- La$_{3}$Ga$_{4}$Cl [I4/mcm]: optPBE-vdW density of electronic states g(E) within roughly 0.4 eV on either side of the Fermi level 0.423 states/eV per atom